Simulation summary

At the DFT-r2SCAN level, YbAg3Al2 [Cmmm] shows an interband part of Im ε(ω) at a photon energy of 3 eV of 11 and an interband part of Im ε(ω) at a photon energy of 5 eV of 5.2.
According to r2SCAN+U, Ra2CaPuO6 [C2/m] has a Pu spin moment magnitude (with SOC) of 1.96 Bohr magnetons.
According to DFT-r2SCAN, Au4InSnSb2 [I4/mmm] has an Au 5d partial density of states at the Fermi level per eV per Au atom of 0.096, an In 5s partial density of states at the Fermi level per eV per In atom of 0.13, an In 5p partial density of states at the Fermi level per eV per In atom of 0.30, a Sn 5s partial density of states at the Fermi level per eV per Sn atom of 0.052, a Sn 5p partial density of states at the Fermi level per eV per Sn atom of 0.64 and a Sb 5s partial density of states at the Fermi level per eV per Sb atom of 0.043.
According to DFT-r2SCAN, titania (TiO2) [I4/mmm] has an average Bader charge of Ti of 2.34 e and an average Bader charge of O of -1.17 e.
At the DFT-r2SCAN level, Ce6Mg23Sb [Fm-3m] shows a Ce 5d orbital occupancy per atom of 2.8, a cerium 5d band centre (filled states only, Fermi level at zero) of -1.32 eV, a Ce 4f orbital occupancy per atom of 1.1, a cerium 4f band centre (filled states only, Fermi level at zero) of -0.53 eV, a Sb 5s orbital occupancy per atom of 1.5 and an antimony 5s band centre (filled states only, Fermi level at zero) of -9.12 eV.
According to r2SCAN+rVV10, Rb2EuBr4 [Pbam] has a saturation magnetization of 0.31 T.
At the r2SCAN+rVV10 level, TcOCl2 [C2/m] shows a Tc 4d partial density of states at the Fermi level per eV per Tc atom of 1.02, an O 2p partial density of states at the Fermi level per eV per O atom of 0.34 and a Cl 3p partial density of states at the Fermi level per eV per Cl atom of 0.091.
According to r2SCAN shifted to the HSE06 gap, SrNp2N4 [I4_1/amd] has an index of refraction at 589 nm for light polarized perpendicular to the c-axis of 2.74 and a refractive index at 589 nm for light polarized along c of 3.20.